Relaxed structures from a DFT study of the reaction N-Ta(NMe2)4* + NH3 + NH3 → N-Ta(NH2)(NMe2)3* + HNMe2 + NH3 (co-reactant's ligand exchange; following N-H* + Ta(NMe2)5 → N-Ta(NMe2)4* + HNMe2; the grafted Ta is bonded to one NH of the surface) on β-Si3N4(0001) with 6.0 NH2 and 6.0 NH per nm²

They can include metastable forms, forms that only their symmetry keeps from distorting, and reference structures, such as a clean host or a free molecule. Many lattices were held, and may come from another functional. Learned potentials proposed many of the starting structures, and made any amorphous part.

A slab (8 C, 74 H, 75 N, 45 Si and 1 Ta atoms), relaxed in r2SCAN+rVV10 with the first 60 atoms held:
203
Lattice="13.1581 0 0 -6.5791 11.3953 0 0 0 27.5" pbc="T T F"
H 10.907 0.976 6
H 6.859 1.361 6
H 1.971 1.461 6
H 4.328 4.775 6
H 0.28 5.159 6
H 8.55 5.26 6
H -2.251 8.573 6
H 6.859 8.958 6
H 1.971 9.058 6
H 4.546 1.866 6.36
H -0.657 2.727 6.36
H 9.268 3.005 6.359
H -2.033 5.664 6.36
H 5.922 6.525 6.36
H 2.69 6.803 6.359
H 4.546 9.463 6.36
H -0.657 10.323 6.36
H -3.89 10.602 6.359
N 8.772 0 7.197
Si 10.487 0.212 7.197
Si 7.731 1.378 7.197
Si 1.52 2.207 7.197
N -0.203 2.392 7.197
N 4.609 2.426 7.197
N 8.752 2.779 7.197
N 2.193 3.798 7.197
Si 3.908 4.011 7.197
Si 1.152 5.177 7.197
Si 8.099 6.006 7.197
N -1.97 6.225 7.197
N 6.376 6.19 7.197
N 2.173 6.577 7.197
N -4.386 7.597 7.197
Si -2.672 7.809 7.197
Si 7.731 8.975 7.197
Si 1.52 9.804 7.197
N -0.203 9.989 7.197
N 4.609 10.023 7.197
N -4.406 10.375 7.197
N 4.386 0 8.649
N 10.985 1.02 8.649
N 1.97 1.372 8.649
N 6.782 1.406 8.649
Si 5.059 1.591 8.649
Si -1.152 2.42 8.649
Si 9.251 3.586 8.649
N -2.193 3.798 8.649
N 4.406 4.818 8.649
N 0.203 5.205 8.649
N 8.549 5.171 8.649
Si -1.52 5.39 8.649
Si 5.427 6.218 8.649
Si 2.672 7.384 8.649
N 4.386 7.597 8.649
N -2.173 8.617 8.649
N 1.97 8.969 8.649
N 6.782 9.003 8.649
Si 5.059 9.188 8.649
Si -1.152 10.017 8.649
Si -3.908 11.183 8.649
Si 10.49 0.198 10.094
Si 7.741 1.387 10.098
Si 1.506 2.21 10.099
N -0.217 2.393 10.091
N 4.613 2.412 10.089
N 8.762 2.79 10.091
N 2.19 3.803 10.128
Si 3.911 3.996 10.097
Si 1.158 5.196 10.103
Si 8.082 6.007 10.101
N -1.964 6.21 10.093
N 6.356 6.192 10.097
N 2.176 6.604 10.106
N 8.77 7.597 10.129
Si -2.666 7.795 10.096
Si 7.735 8.988 10.1
Si 1.509 9.797 10.128
N -0.217 9.979 10.097
N 4.609 10.004 10.096
N -4.401 10.388 10.09
N 2.193 11.39 10.13
N 10.992 1.001 11.538
N 6.796 1.426 11.546
Si 5.078 1.578 11.543
Si 9.249 3.603 11.55
Si -3.907 11.201 11.546
N 1.954 1.376 11.55
Si -1.163 2.406 11.55
N -2.191 3.797 11.638
N 4.407 4.795 11.551
N 0.215 5.227 11.558
N 8.523 5.172 11.552
Si -1.505 5.383 11.553
Si 5.405 6.203 11.554
Si 2.653 7.41 11.579
N -2.168 8.592 11.55
N 1.936 8.981 11.621
N 6.786 9.02 11.553
Si 5.065 9.181 11.558
Si -1.161 9.997 11.556
N -2.189 11.388 11.631
N 4.377 7.594 11.659
N -0.156 2.42 12.929
N 4.555 2.43 12.92
N 8.761 2.736 12.933
N -2.033 6.242 12.933
N 6.407 6.21 12.939
N 4.55 10.051 12.938
N -4.392 10.321 12.922
Si 10.468 0.237 12.997
Si 7.726 1.382 13.007
Si 1.535 2.206 13.013
Si 3.898 3.999 13.003
Si 1.142 5.157 13.02
Si 8.101 6 13.014
N 2.172 6.53 12.969
Si -2.71 7.809 12.995
Si 7.727 8.971 13.004
N -0.177 10.036 12.956
Si 1.519 9.833 13.112
N 8.767 0.02 13.164
N 2.194 3.796 13.172
N 8.748 7.59 13.162
H 4.154 1.8 13.614
H 9.526 2.662 13.608
H -0.499 3.086 13.622
H -2.457 5.607 13.612
H 2.96 6.42 13.609
H 6.065 6.883 13.624
H -3.633 10.261 13.603
H -0.524 10.759 13.59
H 4.211 9.433 13.672
N 10.9 1.147 14.387
N 6.727 1.321 14.407
N 2.094 1.373 14.422
N 4.358 4.864 14.414
N 0.131 5.073 14.418
N 8.666 5.175 14.424
N -2.284 8.728 14.385
N 6.756 8.958 14.435
H 1.784 0.417 14.544
H 11.887 1.317 14.529
H 8.384 4.212 14.547
H -0.537 5.827 14.518
H -1.3 8.946 14.45
H 6.075 2.076 14.568
H 5.339 5.063 14.557
H 1.642 8.095 14.565
H 6.116 9.733 14.557
N 1.872 9.091 14.671
H 10.474 0.703 15.197
H 7.223 1.055 15.248
H 2.002 1.904 15.279
H 3.901 4.567 15.265
H 0.664 4.966 15.274
H 8.591 5.702 15.284
H 3.558 7.236 15.293
H -2.643 8.372 15.261
H 7.301 8.804 15.275
H 5.28 7.538 15.54
H -0.474 10.115 15.51
C 4.326 7.353 16.05
H -0.524 7.877 16.15
H 5.526 0.077 16.463
C -0.677 10.439 16.524
H 4.41 6.392 16.583
H 9.626 1.859 16.672
Ta 2.193 9.321 16.687
H -0.402 6.256 16.838
H 5.218 10.511 16.806
H 11.599 0.874 16.874
H -1.494 9.825 16.938
C -0.11 7.308 16.983
N 4.005 8.43 16.973
N 3.215 11.162 16.965
H 8.108 1.033 17.081
N 1.329 7.451 17.055
C 9.178 1.052 17.272
N 0.528 10.361 17.328
C 4.635 11.314 17.256
H 1.655 5.4 17.454
H 5.988 8.496 17.689
C 1.853 6.398 17.887
H -0.617 7.65 17.908
H 2.931 6.488 18.018
C 4.953 8.4 18.058
H 9.321 1.349 18.33
H 4.839 11.324 18.343
H 6.313 0.544 18.471
H 4.916 7.435 18.601
C 0.244 10.972 18.607
H 4.789 9.203 18.776
H 1.386 6.379 18.893
N 2.308 9.09 19.101
H -0.439 10.354 19.221
H 1.146 11.167 19.186
H 2.815 8.233 19.291
H 1.358 8.941 19.423
H 2.722 9.83 19.678
H 10.131 0.754 20.116
N 10.118 0.005 20.803
H 4.497 11.289 21.12
H 9.585 0.344 21.597

A slab (8 C, 74 H, 75 N, 45 Si and 1 Ta atoms), relaxed in r2SCAN+rVV10 with the first 60 atoms held:
203
Lattice="13.1581 0 0 -6.5791 11.3953 0 0 0 27.5" pbc="T T F"
H 10.907 0.976 6
H 6.859 1.361 6
H 1.971 1.461 6
H 4.328 4.775 6
H 0.28 5.159 6
H 8.55 5.26 6
H -2.251 8.573 6
H 6.859 8.958 6
H 1.971 9.058 6
H 4.546 1.866 6.36
H -0.657 2.727 6.36
H 9.268 3.005 6.359
H -2.033 5.664 6.36
H 5.922 6.525 6.36
H 2.69 6.803 6.359
H 4.546 9.463 6.36
H -0.657 10.323 6.36
H -3.89 10.602 6.359
N 8.772 0 7.197
Si 10.487 0.212 7.197
Si 7.731 1.378 7.197
Si 1.52 2.207 7.197
N -0.203 2.392 7.197
N 4.609 2.426 7.197
N 8.752 2.779 7.197
N 2.193 3.798 7.197
Si 3.908 4.011 7.197
Si 1.152 5.177 7.197
Si 8.099 6.006 7.197
N -1.97 6.225 7.197
N 6.376 6.19 7.197
N 2.173 6.577 7.197
N -4.386 7.597 7.197
Si -2.672 7.809 7.197
Si 7.731 8.975 7.197
Si 1.52 9.804 7.197
N -0.203 9.989 7.197
N 4.609 10.023 7.197
N -4.406 10.375 7.197
N 4.386 0 8.649
N 10.985 1.02 8.649
N 1.97 1.372 8.649
N 6.782 1.406 8.649
Si 5.059 1.591 8.649
Si -1.152 2.42 8.649
Si 9.251 3.586 8.649
N -2.193 3.798 8.649
N 4.406 4.818 8.649
N 0.203 5.205 8.649
N 8.549 5.171 8.649
Si -1.52 5.39 8.649
Si 5.427 6.218 8.649
Si 2.672 7.384 8.649
N 4.386 7.597 8.649
N -2.173 8.617 8.649
N 1.97 8.969 8.649
N 6.782 9.003 8.649
Si 5.059 9.188 8.649
Si -1.152 10.017 8.649
Si -3.908 11.183 8.649
Si 10.488 0.196 10.091
Si 7.742 1.386 10.098
Si 1.508 2.213 10.096
N -0.215 2.394 10.087
N 4.616 2.414 10.09
N 8.762 2.79 10.091
N 2.191 3.806 10.127
Si 3.911 3.997 10.098
Si 1.158 5.199 10.101
Si 8.081 6.007 10.101
N -1.966 6.21 10.093
N 6.354 6.194 10.099
N 2.173 6.608 10.112
N 8.769 7.597 10.129
Si -2.667 7.796 10.095
Si 7.734 8.987 10.099
Si 1.51 9.794 10.136
N -0.214 9.976 10.099
N 4.605 10 10.096
N -4.4 10.385 10.087
N 2.192 11.387 10.13
N 10.989 1.002 11.527
N 1.968 1.376 11.539
N 6.8 1.426 11.547
Si 5.083 1.58 11.544
Si -1.161 2.403 11.544
N -2.166 8.594 11.547
Si -3.898 11.201 11.535
Si 9.249 3.602 11.55
N -2.19 3.797 11.642
N 4.405 4.797 11.554
N 0.211 5.225 11.551
N 8.522 5.172 11.554
Si -1.508 5.384 11.554
Si 5.401 6.206 11.557
Si 2.64 7.407 11.596
N 1.932 8.982 11.641
N 6.782 9.018 11.55
Si 5.06 9.18 11.56
Si -1.156 9.997 11.558
N -2.182 11.389 11.628
N 4.367 7.593 11.672
N -0.145 2.399 12.912
N 4.562 2.433 12.923
N 8.761 2.74 12.935
N -2.038 6.247 12.938
N 6.402 6.216 12.943
N 4.554 10.058 12.939
N -4.387 10.326 12.907
Si 10.471 0.245 12.991
Si 7.727 1.384 13.011
Si 1.544 2.194 13.003
Si 3.901 3.999 13.004
Si 1.133 5.133 13.013
Si 8.096 6.004 13.013
N 2.142 6.525 12.989
Si -2.715 7.819 12.991
Si 7.73 8.981 12.997
N -0.179 10.032 12.965
Si 1.516 9.838 13.141
N 8.771 0.024 13.168
N 2.198 3.787 13.17
N 8.744 7.594 13.157
H 4.16 1.799 13.614
H 9.534 2.656 13.601
H -0.481 3.078 13.598
H -2.515 5.614 13.586
H 2.928 6.414 13.633
H 6.063 6.894 13.625
H -3.632 10.266 13.592
H -0.532 10.752 13.6
H 4.244 9.446 13.689
N 10.914 1.181 14.353
N 6.73 1.319 14.406
N 2.104 1.364 14.414
N 4.352 4.87 14.42
N 0.077 4.96 14.363
N 8.668 5.183 14.422
N -2.313 8.76 14.374
N 6.782 8.997 14.436
H 1.793 0.41 14.541
H 11.903 1.342 14.487
H 8.394 4.215 14.537
H 5.333 5.086 14.541
H -0.678 5.62 14.465
H -1.334 8.988 14.468
H 6.075 2.068 14.58
H 6.151 9.779 14.561
H 1.533 8.182 14.705
N 1.829 9.163 14.754
H 3.671 7.547 15.055
H 10.48 0.77 15.177
H 7.199 1.005 15.247
H 0.499 4.715 15.245
H -2.703 8.425 15.244
H 2.018 1.895 15.271
H 3.946 4.505 15.273
H 8.565 5.705 15.283
H 7.328 8.84 15.274
H -0.347 7.329 15.458
H 5.356 7.702 15.554
H -0.645 10.22 15.598
C 4.335 7.546 15.917
H 2.03 6.056 16.094
H 5.415 0.279 16.445
H 4.302 6.55 16.377
C -0.404 7.337 16.545
H 9.759 2.112 16.6
C -0.766 10.657 16.582
Ta 2.225 9.656 16.747
H 5.217 10.654 16.737
N 9.826 0.017 16.874
H 11.686 1.025 16.866
H -0.862 6.392 16.875
H -1.041 8.163 16.851
N 3.957 8.569 16.879
H 8.196 1.36 16.982
C 1.712 6.29 17.112
N 0.926 7.526 17.119
H -1.545 10.097 17.131
C 11.254 0.076 17.21
C 9.263 1.327 17.189
N 0.495 10.668 17.295
H 1.129 5.443 17.505
H 2.6 6.43 17.728
H 5.911 8.496 17.657
C 4.866 8.451 18.002
H 0.835 7.818 18.089
H 11.41 0.027 18.297
H 9.416 1.578 18.251
H 6.376 0.917 18.418
H 4.758 7.473 18.507
C 0.27 11.328 18.568
H 4.722 9.239 18.739
N 2.242 9.247 18.813
H 7.778 0.089 19.116
H 2.788 8.497 19.218
H -0.42 10.752 19.21
H 1.452 9.431 19.419
H 3.317 10.694 20.005
H 10.179 0.822 20.543
N 3.889 11.25 20.648
H 3.627 10.975 21.59

A slab (8 C, 74 H, 75 N, 45 Si and 1 Ta atoms), relaxed in r2SCAN+rVV10 with the first 60 atoms held:
203
Lattice="13.1581 0 0 -6.5791 11.3953 0 0 0 27.5" pbc="T T F"
H 10.907 0.976 6
H 6.859 1.361 6
H 1.971 1.461 6
H 4.328 4.775 6
H 0.28 5.159 6
H 8.55 5.26 6
H -2.251 8.573 6
H 6.859 8.958 6
H 1.971 9.058 6
H 4.546 1.866 6.36
H -0.657 2.727 6.36
H 9.268 3.005 6.359
H -2.033 5.664 6.36
H 5.922 6.525 6.36
H 2.69 6.803 6.359
H 4.546 9.463 6.36
H -0.657 10.323 6.36
H -3.89 10.602 6.359
N 8.772 0 7.197
Si 10.487 0.212 7.197
Si 7.731 1.378 7.197
Si 1.52 2.207 7.197
N -0.203 2.392 7.197
N 4.609 2.426 7.197
N 8.752 2.779 7.197
N 2.193 3.798 7.197
Si 3.908 4.011 7.197
Si 1.152 5.177 7.197
Si 8.099 6.006 7.197
N -1.97 6.225 7.197
N 6.376 6.19 7.197
N 2.173 6.577 7.197
N -4.386 7.597 7.197
Si -2.672 7.809 7.197
Si 7.731 8.975 7.197
Si 1.52 9.804 7.197
N -0.203 9.989 7.197
N 4.609 10.023 7.197
N -4.406 10.375 7.197
N 4.386 0 8.649
N 10.985 1.02 8.649
N 1.97 1.372 8.649
N 6.782 1.406 8.649
Si 5.059 1.591 8.649
Si -1.152 2.42 8.649
Si 9.251 3.586 8.649
N -2.193 3.798 8.649
N 4.406 4.818 8.649
N 0.203 5.205 8.649
N 8.549 5.171 8.649
Si -1.52 5.39 8.649
Si 5.427 6.218 8.649
Si 2.672 7.384 8.649
N 4.386 7.597 8.649
N -2.173 8.617 8.649
N 1.97 8.969 8.649
N 6.782 9.003 8.649
Si 5.059 9.188 8.649
Si -1.152 10.017 8.649
Si -3.908 11.183 8.649
Si 10.491 0.2 10.098
Si 7.74 1.391 10.1
Si 1.506 2.209 10.099
N -0.218 2.393 10.093
N 4.614 2.413 10.091
N 8.76 2.793 10.094
N 2.192 3.8 10.124
Si 3.911 3.998 10.098
Si 1.159 5.191 10.102
Si 8.084 6.008 10.102
N -1.964 6.211 10.093
N 6.358 6.192 10.097
N 2.18 6.596 10.101
N -4.387 7.598 10.131
Si -2.666 7.797 10.1
Si 7.736 8.988 10.102
Si 1.507 9.802 10.109
N -0.218 9.984 10.096
N 4.613 10.007 10.097
N -4.4 10.388 10.094
N 2.192 11.394 10.129
N 10.989 1.005 11.545
N 1.953 1.374 11.549
N 6.793 1.426 11.55
Si 5.074 1.582 11.548
Si -1.162 2.407 11.554
Si 9.249 3.607 11.553
N -2.19 3.799 11.643
N 4.408 4.8 11.551
N 0.215 5.223 11.553
N 8.531 5.178 11.555
Si -1.503 5.385 11.555
Si 5.414 6.204 11.56
Si 2.661 7.403 11.567
N -2.169 8.597 11.555
N 1.948 8.978 11.579
N 6.791 9.018 11.557
Si 5.071 9.184 11.559
Si -1.164 10.001 11.555
Si -3.912 11.198 11.553
N -2.193 11.391 11.641
N 4.382 7.596 11.664
N -0.162 2.402 12.938
N 4.562 2.439 12.929
N 8.753 2.742 12.937
N -2.017 6.249 12.935
N 6.416 6.208 12.944
N -0.162 10.029 12.941
N 4.556 10.061 12.937
N -4.406 10.328 12.938
Si 10.472 0.244 13.009
Si 7.721 1.385 13.011
Si 1.534 2.205 13.009
Si 3.892 4.006 13.002
Si 1.134 5.152 13.022
Si 8.113 6.005 13.02
N 2.166 6.529 12.963
Si -2.688 7.816 13.013
Si 7.724 8.966 13.017
Si 1.534 9.841 13.038
N 2.189 3.795 13.148
N 8.768 0.024 13.157
N 8.764 7.598 13.178
H 4.141 1.81 13.614
H 9.513 2.679 13.617
H -0.498 3.079 13.625
H -2.413 5.615 13.629
H 2.953 6.41 13.606
H 6.078 6.884 13.63
H -3.653 10.29 13.626
H -0.51 10.721 13.606
H 4.205 9.437 13.66
H 1.779 7.999 14.315
N 10.873 1.145 14.421
N 6.732 1.318 14.426
N 2.113 1.404 14.429
N 4.317 4.885 14.42
N 0.145 5.038 14.426
N 8.677 5.182 14.432
N -2.24 8.71 14.419
N 6.725 8.91 14.428
H 6.06 2.064 14.549
H -1.253 8.889 14.548
N 1.963 8.999 14.502
H 1.776 0.469 14.614
H 11.851 1.321 14.606
H 8.376 4.227 14.569
H 5.295 5.07 14.598
H -0.485 5.805 14.619
H 6.087 9.68 14.58
H 10.401 0.748 15.228
H 2.048 1.998 15.248
H 7.267 1.162 15.272
H 3.826 4.582 15.253
H 0.661 4.744 15.254
H 8.615 5.721 15.285
H -2.666 8.378 15.275
H 7.229 8.683 15.276
H 4.241 7.266 15.368
H -0.664 10.609 15.742
C 4.465 7.263 16.436
H 5.561 7.294 16.543
Ta 2.095 9.134 16.471
H 2.02 6.406 16.696
H 0.472 6.97 16.728
H 0.421 1.939 16.753
H -0.669 3.325 16.811
C -0.765 10.399 16.807
H 4.133 6.291 16.85
N 1.444 7.223 16.874
H 4.986 10.463 16.937
H 11.233 0.815 17.03
H -1.677 9.803 16.959
H 9.088 1.645 17.053
N 3.847 8.374 17.113
N 2.937 10.964 17.057
N 1.348 3.77 17.187
H 2.881 2.338 17.29
C 0.204 2.87 17.287
N 0.395 9.72 17.332
H -0.931 11.365 17.316
H 7.694 0.592 17.375
C 4.337 11.217 17.382
C 8.761 0.714 17.547
H 1.113 4.644 17.653
C 2.534 3.223 17.834
H 3.339 3.964 17.817
H -0.053 2.604 18.326
C 4.144 8.348 18.529
H 4.501 11.221 18.473
H 8.914 0.867 18.63
H 5.225 8.455 18.711
C 0.293 9.514 18.762
H 2.363 2.921 18.882
H 1.42 6.583 18.98
H 3.82 7.401 18.992
H -0.563 8.867 19.011
H 3.637 9.163 19.052
H 1.185 9.023 19.164
H 0.157 10.469 19.294
N 1.416 6.214 19.934
H 2.132 5.498 19.99
H 0.525 5.752 20.084

A slab (8 C, 74 H, 75 N, 45 Si and 1 Ta atoms), relaxed in r2SCAN+rVV10 with the first 60 atoms held:
203
Lattice="13.1581 0 0 -6.5791 11.3953 0 0 0 27.5" pbc="T T F"
H 10.907 0.976 6
H 6.859 1.361 6
H 1.971 1.461 6
H 4.328 4.775 6
H 0.28 5.159 6
H 8.55 5.26 6
H -2.251 8.573 6
H 6.859 8.958 6
H 1.971 9.058 6
H 4.546 1.866 6.36
H -0.657 2.727 6.36
H 9.268 3.005 6.359
H -2.033 5.664 6.36
H 5.922 6.525 6.36
H 2.69 6.803 6.359
H 4.546 9.463 6.36
H -0.657 10.323 6.36
H -3.89 10.602 6.359
N 8.772 0 7.197
Si 10.487 0.212 7.197
Si 7.731 1.378 7.197
Si 1.52 2.207 7.197
N -0.203 2.392 7.197
N 4.609 2.426 7.197
N 8.752 2.779 7.197
N 2.193 3.798 7.197
Si 3.908 4.011 7.197
Si 1.152 5.177 7.197
Si 8.099 6.006 7.197
N -1.97 6.225 7.197
N 6.376 6.19 7.197
N 2.173 6.577 7.197
N -4.386 7.597 7.197
Si -2.672 7.809 7.197
Si 7.731 8.975 7.197
Si 1.52 9.804 7.197
N -0.203 9.989 7.197
N 4.609 10.023 7.197
N -4.406 10.375 7.197
N 4.386 0 8.649
N 10.985 1.02 8.649
N 1.97 1.372 8.649
N 6.782 1.406 8.649
Si 5.059 1.591 8.649
Si -1.152 2.42 8.649
Si 9.251 3.586 8.649
N -2.193 3.798 8.649
N 4.406 4.818 8.649
N 0.203 5.205 8.649
N 8.549 5.171 8.649
Si -1.52 5.39 8.649
Si 5.427 6.218 8.649
Si 2.672 7.384 8.649
N 4.386 7.597 8.649
N -2.173 8.617 8.649
N 1.97 8.969 8.649
N 6.782 9.003 8.649
Si 5.059 9.188 8.649
Si -1.152 10.017 8.649
Si -3.908 11.183 8.649
Si 10.491 0.201 10.099
Si 7.737 1.389 10.1
Si 1.506 2.208 10.104
N -0.218 2.395 10.094
N 4.612 2.41 10.092
N 8.757 2.792 10.092
N 2.19 3.801 10.132
Si 3.912 3.996 10.099
Si 1.157 5.193 10.105
Si 8.083 6.008 10.101
N -1.965 6.211 10.09
N 6.359 6.191 10.095
N 2.182 6.595 10.099
N -4.386 7.598 10.133
Si -2.665 7.796 10.099
Si 7.738 8.989 10.101
Si 1.507 9.802 10.11
N -0.217 9.982 10.095
N 4.615 10.009 10.096
N -4.4 10.39 10.092
N 2.192 11.393 10.13
N 10.991 1.005 11.546
Si 5.072 1.577 11.549
Si -1.51 5.383 11.548
N 1.945 1.375 11.561
N 6.792 1.425 11.552
Si -1.166 2.412 11.552
Si 9.242 3.604 11.55
N 10.96 3.799 11.634
N 4.413 4.793 11.554
N 0.213 5.237 11.564
N 8.522 5.174 11.555
Si 5.414 6.201 11.556
Si 2.675 7.408 11.559
N 4.392 7.599 11.649
N -2.161 8.587 11.557
N 1.95 8.976 11.579
N 6.796 9.022 11.556
Si 5.077 9.187 11.556
Si -1.161 9.997 11.556
Si -3.912 11.199 11.552
N -2.192 11.386 11.637
N -0.164 2.444 12.931
N 4.543 2.426 12.929
N 8.756 2.735 12.934
N -2.054 6.225 12.932
N 6.412 6.215 12.943
N 2.216 6.524 12.95
N -0.158 10.027 12.941
N 4.559 10.059 12.935
N -4.382 10.307 12.929
Si 10.477 0.242 13.012
Si 7.722 1.378 13.012
Si 1.528 2.209 13.03
Si 3.893 3.999 13.007
Si 1.153 5.175 13.022
Si 8.105 6.003 13.019
Si -2.693 7.81 13.01
Si 7.726 8.963 13.016
Si 1.538 9.833 13.044
N 8.773 0.019 13.164
N 2.187 3.803 13.17
N 8.761 7.591 13.18
H 4.128 1.803 13.625
H 9.519 2.672 13.612
H -2.533 5.594 13.58
H 3.013 6.397 13.577
H 6.076 6.898 13.624
H -3.617 10.247 13.603
H -0.506 10.72 13.605
H -0.551 3.028 13.669
H 4.22 9.435 13.663
H -0.644 5.834 14.303
H 1.783 7.983 14.311
H 1.808 0.371 14.411
N 10.888 1.141 14.422
N 6.731 1.315 14.422
N 2.046 1.357 14.436
N 4.352 4.876 14.413
N 8.673 5.172 14.424
N -2.237 8.7 14.413
N 6.729 8.915 14.427
H 6.05 2.053 14.547
N 0.182 5.257 14.459
H -1.249 8.873 14.544
N 1.961 8.982 14.505
H 11.869 1.276 14.632
H 8.377 4.213 14.553
H 5.335 5.07 14.553
H 6.101 9.693 14.582
H 10.404 0.739 15.221
H 0.72 5.718 15.196
H 7.254 1.145 15.273
H 1.644 1.766 15.28
H 3.905 4.56 15.263
H 8.613 5.702 15.284
H 4.188 7.239 15.334
H -2.669 8.375 15.268
H 7.236 8.691 15.274
H -0.65 10.562 15.697
H 0.446 3.713 15.827
C 4.444 7.221 16.394
H 5.543 7.232 16.467
Ta 2.126 9.135 16.475
N 0.489 3.088 16.636
H -1.594 3.199 16.771
H 2.573 3.273 16.765
H 4.107 6.251 16.808
C -0.726 10.438 16.776
H 9.249 1.634 16.941
H 5.053 10.346 16.922
H 11.384 0.709 16.955
N 1.426 7.268 16.977
H -1.628 9.845 16.995
N 3.029 10.939 17.02
H 0.449 7.034 17.118
N 3.867 8.337 17.098
H 5.684 0.045 17.207
H 1.998 6.453 17.167
H 7.827 0.641 17.331
N 0.455 9.82 17.327
C 4.441 11.143 17.34
C -0.718 3.31 17.415
C 1.689 3.367 17.404
C 8.902 0.735 17.478
H -0.754 4.313 17.88
H 1.693 4.373 17.867
H -0.791 2.571 18.22
H 1.791 2.639 18.216
H 4.602 11.175 18.431
H 9.085 0.926 18.549
C 4.214 8.299 18.501
H 5.302 8.393 18.645
C 0.395 9.731 18.77
H 3.899 7.352 18.969
H 3.732 9.113 19.05
H -0.42 9.065 19.099
H 1.322 9.328 19.189
H 0.222 10.719 19.223
H 1.409 6.948 19.318
N 1.417 6.78 20.323
H 1.85 5.874 20.467
H 0.448 6.68 20.609
